DFT results

| formula | symmetry | theory | remark | net magnetization [μ_B/atom] |
|---|---|---|---|---|
| CuBa4Li3As4 | P63/mmc | r²SCAN | - | 0.0 |
| Os3S8 | R-3 | r²SCAN | - | 0.0 |
| Nb4KrF22 | P1 | r²SCAN+rVV10 | - | 0.0 |
| RuBaSi | P4/nmm | r²SCAN | - | 0.0 |
| NaCa3Mn8O16 | Pm | r²SCAN+U | the magnetic order is undecided | 1.1 |
| NbBa2N3 | C2/c | HSE06 | - | 0.0 |
| Hf2Al2MgY2CaO12 | I-42d | r²SCAN | - | 0.0 |
| Ta3Ru2P2 | P4/mmm | r²SCAN | the magnetic order is undecided | 0.0 |
| LuHf2TiRu2Ir2 | R-3m | r²SCAN | the magnetic order is undecided | 0.0 |
| Nb7Ba2O8Se2 | I4/mmm | r²SCAN | - | 0.0 |
| AlAuY2 | Fm-3m | r²SCAN | - | 0.0 |
| Co3Lu2O7 | Pnnm | r²SCAN | the magnetic order is undecided | 0.0 |
| LuAl3C3 | R3m | r²SCAN | - | 0.0 |
| ordered Mg0.75Zn0.25O | Pmma | HSE06 | - | 0.0 |
| Pt3TlO4 | Fm-3m | r²SCAN | - | 0.0 |
| copper monotelluride | R-3m | r²SCAN | - | 0.0 |
| LiAgHgGeSe4 | I-4 | r²SCAN+rVV10 | - | 0.0 |
| Cu2Si2O5 | P2/c | HSE06 | - | 0.0 |
| Os2B3 | P-6m2 | r²SCAN | - | 0.0 |
| fcc copper | - | r²SCAN | - | 0.0 |
| lithium iron(III) oxide | C2/m | HSE06 | - | 1.2 |
| YCsH4 | P4/nbm | r²SCAN | - | 0.0 |
| KLaTiO4 | P4/nmm | r²SCAN | - | 0.0 |
| Cu2PdLa4Si3HCl | R3m | r²SCAN | - | 0.0 |
| Y4Hf3O12 | P-1 | r²SCAN | - | 0.0 |
| GaIrMg2 | P63/mmc | r²SCAN | - | 0.0 |
| HgMg3B6O13 | Cmc21 | r²SCAN | - | 0.0 |
| Hf23BiO48 | Imm2 | r²SCAN | - | 0.0 |
| Zr7WB16 | P6/mmm | LDA | - | 0.0 |
| NbScMn2O6 | R3 | r²SCAN+U | - | 0.0 |
| AlAgPo2 | I-42d | r²SCAN+rVV10 | - | 0.0 |
| TcSnBi14As8S12 | Pm | r²SCAN | - | 0.0 |